First-principles data

r2SCAN predicts that La3PdSi3 (space group No. 12) has a d ln M/d ln V of 0.74 and a modulus of hydrostatic compression of 73.6 GPa.